Crystal  Symmetry  Case  Theory  Remark  Result
CSi  P63mc  (4,2) single Shockley-type stacking fault on (0001), 6H polytype, Zhdanov notation read towards the Si face, free-hole concentration p = 2×10²⁰ cm⁻³  r2SCAN  not checked against measurements  planar fault energy 2.1 mJ/m²
Ag  Fm-3m  coherent twin boundary on (111), under 3% compressive strain along the plane's normal, counting the work against that constant stress  PBEsol on r2SCAN geometries  not checked against measurements  planar fault energy 16.9 mJ/m²
BN  F-43m  coherent (111) twin boundary, rotation twin, 3% tensile strain normal to the plane, including the work done against that constant stress  HSE06 on r2SCAN geometries  not checked against measurements  planar fault energy 48.1 mJ/m²
AsB  F-43m  intrinsic stacking fault (ISF) on (111), n-type, carrier concentration 2×10²⁰ cm⁻³  r2SCAN  not checked against measurements  planar fault energy 62.8 mJ/m²
the I2 stacking fault on (0001) in a random hcp Ti0.5Zr0.5 alloy  -  without segregation  PBEsol on r2SCAN geometries  the same calculation in r2SCAN missed its lab check  specific fault energy 193 mJ/m²
AlN  F-43m  coherent (111) twin boundary, ortho-twin  PBEsol on r2SCAN geometries  not checked against measurements  planar fault energy -77.2 mJ/m²
TeZn  F-43m  APB on (110), after in-plane rigid-body translation from the ideal structure, 3% tensile strain normal to the plane, including work against the constant stress  LDA on r2SCAN geometries  not checked against measurements  planar fault energy 1093 mJ/m²
AsIn  P63mc  IDB*-type inversion domain boundary on the (10-10) plane  HSE06 on r2SCAN geometries  not checked against measurements  planar fault energy 145 mJ/m²
CdS  F-43m  coherent (111) twin boundary, ortho-twin  r2SCAN  not checked against measurements  planar fault energy -5.8 mJ/m²; unrelaxed fault energy -5.8 mJ/m²
Au  Fm-3m  coherent (111) twin boundary, stretched by 3% perpendicular to the plane, with the work term for that constant stress included  LDA on r2SCAN geometries  not checked against measurements  planar fault energy 8.5 mJ/m²
Si  Fd-3m  coherent (111) twin boundary, n-type, carrier concentration 10×10²⁰ cm⁻³  LDA on r2SCAN geometries  not checked against measurements  planar fault energy 20.5 mJ/m²
GaN  P63mc  I1 stacking fault on (0001), with 2×10²⁰ free holes per cm³  HSE06 on r2SCAN geometries  not checked against measurements  planar fault energy 34.4 mJ/m²
C  Fd-3m  intrinsic stacking fault (ISF) on (111), n-type, carrier concentration 2×10²⁰ cm⁻³  HSE06 on r2SCAN geometries  not checked against measurements  planar fault energy 323 mJ/m²
AsGa  F-43m  coherent (111) twin boundary, rotation twin, electron density of 2×10²⁰ /cm³ in the conduction band  r2SCAN  not checked against measurements  planar fault energy 25.8 mJ/m²
CdTe  F-43m  APB on (110), slid off the ideal structure parallel to the fault plane, biaxially compressed by 2% in that plane  LDA on r2SCAN geometries  not checked against measurements  planar fault energy 959 mJ/m²
Os  P63/mmc  I2 stacking fault on (0001)  r2SCAN  not checked against measurements  planar fault energy 810 mJ/m²; unrelaxed fault energy 940 mJ/m²
(111)-plane intrinsic stacking fault in a random In0.75Al0.25P solid solution with the zinc blende structure  -  local composition same as the bulk alloy (unsegregated)  r2SCAN  this method missed its lab check  specific fault energy 19.0 mJ/m²
Ru  Fm-3m  intrinsic stacking fault on (111), under 2% tensile biaxial strain in the plane  LDA on r2SCAN geometries  not checked against measurements  planar fault energy -744 mJ/m²
InN  P63mc  prismatic stacking fault on (11-20), with a shift of 1/2[1-101]  HSE06 on r2SCAN geometries  not checked against measurements  planar fault energy 646 mJ/m²
Ta  Im-3m  coherent (112) twin boundary, after lateral sliding from ideal registry, at −3% strain along the plane normal, accounting for work done against the constant load  r2SCAN  not checked against measurements  planar fault energy 286 mJ/m²
InP  F-43m  intrinsic stacking fault on (111), with 10×10²⁰ free holes per cm³  PBEsol on r2SCAN geometries  not checked against measurements  planar fault energy 19.5 mJ/m²
PbS  Fm-3m  coherent twin on (111) whose composition plane is an anion layer  PBEsol on r2SCAN geometries  not checked against measurements  planar fault energy 148 mJ/m²
GaP  P63mc  (11-20) prismatic stacking fault, R = 1/2[1-101]  HSE06 on r2SCAN geometries  not checked against measurements  planar fault energy 523 mJ/m²
the I2 stacking fault on (0001) in a random hcp Ru0.833Ta0.167 alloy  -  without segregation  PBEsol on r2SCAN geometries  the same calculation in r2SCAN missed its lab check  specific fault energy 357 mJ/m²